Calculated properties

## post-reaction complex of the ligand exchange MoOCl4 + AlH3 → MoH(O)Cl3 + AlH2Cl in the gas phase, singlet state
ωB97X-V results
Al-Cl internuclear distance for the bond formed in going from reactants to products: 2.09 angstrom
Mayer bond order of the new Al–Cl bond made by the reaction: 1.21

## the reactant complex of the gas-phase ligand exchange ScCp2Cl + AlH3 → ScHCp2 + AlH2Cl, singlet
ωB97X-D3(BJ) results
Al-Cl internuclear distance for the bond formed in going from reactants to products: 3.59 angstrom
Mayer bond order of the new Al–Cl bond made by the reaction: 0.00

## post-reaction complex of the ligand exchange MoOCl4 + AlH(CH3)2 → MoH(O)Cl3 + Al(CH3)2Cl in the gas phase, singlet state
ωB97X-D3(BJ) results
Al-Cl internuclear distance for the bond formed in going from reactants to products: 2.24 angstrom
Mayer bond order of the new Al–Cl bond made by the reaction: 0.70

## post-reaction complex of the ligand exchange ZrCl4 + Al(C2H5)3 → Zr(C2H5)Cl3 + Al(C2H5)2Cl in the gas phase, singlet state
ωB97X-D3(BJ) results
Al-Cl internuclear distance for the bond formed in going from reactants to products: 2.28 angstrom
Mayer bond order of the new Al–Cl bond made by the reaction: 0.61

## gaseous AlCl(NiPr2), name: chloro(diisopropylamido)aluminium
ωB97X-D3(BJ) results
Al-Cl internuclear distance: 2.123 angstrom
Al-N internuclear distance: 1.780 angstrom
Cl–Al–N interatomic angle: 121 deg

## gas-phase ligand-exchange TS for MoOCl4 + Al(CH3)3 → MoO(CH3)Cl3 + Al(CH3)2Cl, step 1 of 2 on the singlet surface
ωB97X-D3(BJ) results
Al-Cl internuclear distance for the bond formed in going from reactants to products: 2.31 angstrom
Mayer bond order of the new Al–Cl bond made by the reaction: 0.49

## product complex of the gas-phase ligand exchange BCl3 + Al(N(CH3)2)3 → BCl2N(CH3)2 + Al(N(CH3)2)2Cl, singlet state
ωB97X-D3(BJ) results
Al-Cl internuclear distance for the bond formed in going from reactants to products: 2.13 angstrom
Mayer bond order of the new Al–Cl bond made by the reaction: 1.17

## AlCl3···HCOOH precursor complex on the gas-phase protolysis pathway to Al(HCOO)Cl2 + HCl, singlet state
ωB97X-D3(BJ) results
d(Al–Cl) for the bond broken by the reaction: 2.16 angstrom
Mayer bond order of the reaction's scissile Al–Cl bond: 0.96
d(H–O) for the bond broken by the reaction: 1.01 angstrom
Mayer bond order of the reaction's scissile H–O bond: 0.84
Al-O internuclear distance for the bond formed in going from reactants to products: 1.88 angstrom
Mayer bond order of the new Al–O bond made by the reaction: 0.61

## gaseous AlCl2(NH2)
PBE0-D3(BJ) results
d(Al-Cl), centre to ligand: 2.081 angstrom
d(Al-N), centre to ligand: 1.746 angstrom
intrinsic atomic orbital (IAO) charge of the central Al atom: 1.13 e
Q_Bader of the central Al: 2.42 e

## gaseous AlCl3, name: aluminium trichloride
ωB97X-D3(BJ) results
Al–Cl interatomic distance (central atom to ligand): 2.066 angstrom
Cl–Al–Cl angle: 120 deg

## gaseous AlCl(OH2), name: aquachloroaluminium
ωB97X-D3(BJ) results
Al-Cl internuclear distance: 2.200 angstrom
Al-O internuclear distance: 2.377 angstrom
Cl–Al–O interatomic angle: 82 deg

## intermediate minimum on the potential energy surface for the gas-phase ligand exchange YCl3 + AlH3 → YHCl2 + AlH2Cl, singlet, both breaking and forming bonds present
ωB97X-D3(BJ) results
Al-Cl internuclear distance for the bond formed in going from reactants to products: 2.32 angstrom
Mayer bond order of the new Al–Cl bond made by the reaction: 0.58

## gaseous [AlCl2(OEt)]2
PBE0-D3(BJ) results
d(Al-Cl), centre to ligand: 2.095 angstrom
d(Al-O), centre to ligand: 1.816 angstrom
intrinsic atomic orbital (IAO) charge of the central Al atom: 1.13 e
Q_Bader of the central Al: 2.48 e
distance between the two central atoms: 2.740 angstrom

## intermediate minimum on the potential energy surface for the gas-phase ligand exchange CoCl2 + AlH3 → CoHCl + AlH2Cl, quartet, with both the old and the new bonds
ωB97X-D3(BJ) results
Al-Cl internuclear distance for the bond formed in going from reactants to products: 2.29 angstrom
Mayer bond order of the new Al–Cl bond made by the reaction: 0.61

## gaseous AlCl3(NHMe2)
PBE0-D3(BJ) results
d(Al-Cl), centre to ligand: 2.116 angstrom
d(Al-N), centre to ligand: 1.992 angstrom
intrinsic atomic orbital (IAO) charge of the central Al atom: 0.97 e
Q_Bader of the central Al: 2.44 e

## gaseous AlCl(NMe2)⁺, singlet, cation of: chloro(dimethylamido)aluminium
ωB97X-D3(BJ) results
Al-Cl internuclear distance: 2.006 angstrom
Al-N internuclear distance: 1.708 angstrom
Cl–Al–N interatomic angle: 180 deg

## intermediate minimum on the potential energy surface for the gas-phase ligand exchange ScCl3 + AlH3 → ScHCl2 + AlH2Cl, singlet, both breaking and forming bonds present
ωB97X-D3(BJ) results
Al-Cl internuclear distance for the bond formed in going from reactants to products: 2.32 angstrom
Mayer bond order of the new Al–Cl bond made by the reaction: 0.58

## insertion reaction AlCl3 + SiCl2 → Al(SiCl3)Cl2 in the gas phase
ωB97X-D3(BJ) results
Al···Cl separation in the product after cleavage of this bond: 3.67 angstrom
Mayer bond order (MBO) of the cleaved Al–Cl bond in the product: 0.04
Al-Si distance in the product (new bond): 2.41 angstrom
Mayer bond index for the Al-Si bond formed in the product: 0.87
Si-Cl distance in the product (new bond): 2.04 angstrom
Mayer bond index for the Si-Cl bond formed in the product: 1.20

## the gas-phase protolysis AlCl3 + (CH3)2NNH2 → Al(CH3N(CH3)NH)Cl2 + HCl
ωB97X-D3(BJ) results
length of the reacting Al–Cl bond in the first reactant: 2.07 angstrom
Mayer bond order (MBO) of the reactive Al–Cl bond in the first reactant: 1.27
q(Al) (Hirshfeld, reactant 1): 0.54 e
reacting H-N bond distance in reactant 2: 1.01 angstrom
second-reactant Mayer bond order for the H–N bond that undergoes reaction: 0.99

## intermediate minimum on the potential energy surface for the gas-phase ligand exchange Al(CH3)2Cl + AlH3 → AlH(CH3)2 + AlH2Cl, singlet, both breaking and forming bonds present
ωB97X-D3(BJ) results
d(Al–Cl) for the bond broken by the reaction: 2.31 angstrom
Mayer bond order of the reaction's scissile Al–Cl bond: 0.59
d(Al–H) for the bond broken by the reaction: 1.70 angstrom
Mayer bond order of the reaction's scissile Al–H bond: 0.49
Al-H internuclear distance for the bond formed in going from reactants to products: 1.74 angstrom
Mayer bond order of the new Al–H bond made by the reaction: 0.44

## protonolysis reaction AlCl3 + CH3CH(CH3)OH → Al(CH3CH(CH3)O)Cl2 + HCl in the gas phase
ωB97X-D3(BJ) results
length of the reacting Al–Cl bond in the first reactant: 2.07 angstrom
Mayer bond order (MBO) of the reactive Al–Cl bond in the first reactant: 1.27
q(Al) (Hirshfeld, reactant 1): 0.54 e
reacting H-O bond distance in reactant 2: 0.96 angstrom
second-reactant Mayer bond order for the H–O bond that undergoes reaction: 0.98

## transition state for conversion of AlCl3 and HI into AlCl2I and HCl by homogeneous vapor-phase protonolysis, via the spin-singlet route
ωB97X-D3(BJ) results
r_Al–Cl (breaking bond): 2.24 angstrom
Al–Cl Mayer BO (bond being broken): 0.80
r_H–I (breaking bond): 1.85 angstrom
H–I Mayer BO (bond being broken): 0.54
r_Al–I (forming bond): 2.62 angstrom
BO_Mayer(Al–I) of the forming bond: 0.72

## the reactant complex of the gas-phase ligand exchange AlCl3 + Al(CH3)3 → Al(CH3)Cl2 + Al(CH3)2Cl, singlet
ωB97X-D3(BJ) results
d(Al–Cl) for the bond broken by the reaction: 2.10 angstrom
Mayer bond order of the reaction's scissile Al–Cl bond: 1.17
d(Al–C) for the bond broken by the reaction: 1.99 angstrom
Mayer bond order of the reaction's scissile Al–C bond: 0.89
Al-C internuclear distance for the bond formed in going from reactants to products: 2.24 angstrom
Mayer bond order of the new Al–C bond made by the reaction: 0.49

## gas-phase ligand exchange between Co(TMEDA)Cl2 and AlH3 to give CoH(TMEDA)Cl and AlH2Cl, tmeda: tetramethylethylenediamine
ωB97X-D3(BJ) results
Al–Cl internuclear separation for the new bond in the second-listed product: 2.10 angstrom
second-product Mayer bond order for the newly created Al–Cl bond: 1.18
Al Hirshfeld charge (product 2): 0.52 e

## intermediate minimum on the potential energy surface for the gas-phase ligand exchange AlCl3 + AlI3 → AlCl2I + AlClI2, singlet, both breaking and forming bonds present
ωB97X-D3(BJ) results
d(Al–Cl) for the bond broken by the reaction: 2.25 angstrom
Mayer bond order of the reaction's scissile Al–Cl bond: 0.72
d(Al–I) for the bond broken by the reaction: 2.60 angstrom
Mayer bond order of the reaction's scissile Al–I bond: 0.74
Al-I internuclear distance for the bond formed in going from reactants to products: 2.59 angstrom
Mayer bond order of the new Al–I bond made by the reaction: 0.75